compound  space group  system  theory  remark  result
RhNi₃  -  (100)-oriented slab, about 8 Å thick ({0001} on the underlying hexagonal axes), with Co for the outermost Ni  DFT-r2SCAN  -  DOS within ~0.2 eV of EF 0.964 states/eV per atom; spin polarization around the Fermi energy -70.95 %; maximum atom-resolved spin moment 2.067 Bohr magnetons
Rb₂NaMnO₄  P2₁/m  -  HSEsol  -  magnetic moment 0.25 μB/atom
Sc2FeCo3  R-3m  Ti substituting for Sc, 1 in 8  r2SCAN+rVV10  doubtful  substitutional energy 0.21 eV
orthorhombic lead zirconate  -  Sb(Pb) center (8-fold site), 1 in 8  DFT-r2SCAN  -  substitutional energy 2.23 eV
ordered In₀.₁₂₅Ga₀.₅Al₀.₃₇₅N  Pm  C(N) center (site 3 of 8), 1 in 16  MS-PBEl  doubtful: it includes the strain energy of another functional's geometry  substitutional energy 3.58 eV
Au₂CuAg₃In₈  P1  -  DFT-r2SCAN  -  formation enthalpy -0.12 eV atom⁻¹
Ti₄AgC₃  P6₃/mmc  Au(Ag) center, 25% Au  DFT-PBEsol  -  DOS within ~0.4 eV of EF 0.453 states/eV per atom
AsP₃  R3m  -  DFT (LDA)  -  DOS within ~0.4 eV of EF 0.202 states/eV per atom
Pu3Si2  P4/mbm  Al substituting for Si, 1 in 12  DFT-PBEsol  -  DOS within ~0.4 eV of EF 3.018 states/eV per atom; spin polarization around the Fermi energy 75.30 %; total spin magnetic moment of the cell 98.69 Bohr magnetons; maximum atom-resolved spin moment 4.928 Bohr magnetons
FeAu₂Zn  Fm3̄m  -  PBEsol+DMFT  -  maximum long-time d-shell magnetic moment in the paramagnetic phase 2.567 Bohr magnetons; maximum equal-time d-shell moment 2.709 Bohr magnetons
Ti₅Ru₄Cu(110) surface  P4/m  14.4 Å film  DFT-r2SCAN  -  avg. NN distance rNN 2.570 Å; vertical distance between the film's topmost and bottommost nuclei 13.34 Å; shortest interatomic distance 2.385 Å
CsHO(100) surface  Pnma  6.6 Å film  DFT-r2SCAN  -  EA 0.45 eV